DFT results

Within DFT-PBEsol, MnFeNi$_{2}$Pt$_{4}$ (I4/mmm, #139) (remark: doubtful: the cell and its end members may not have kept one structure) is found to have a ΔE$_{mix}$ vs. Fm-3m MnFeNi$_{6}$ and Fm-3m MnFePt$_{6}$ of -39.05 meV/atom.